Formula  Symmetry  Case  Method  Result
ZrHfAl4C5  R3m, #160  (0001) in-plane biaxial strain of +1.6%  DFT-PBE  volume 12 Å^3/atom
SrNi2As2  P4/nmm  -  DFT-PBE  average DOS within approximately ±0.2 eV of the Fermi level 0.636 states/eV per atom
Ag2MgSiSe4  I-4, #82  fixed MgAg2SiS4 cell  DFT-PBEsol  hole conductivity effective mass (directional harmonic mean) 0.485 m_0
PtCs2Si2  P-3m1, #164  -  DFT-PBEsol  volume 43 Å^3/atom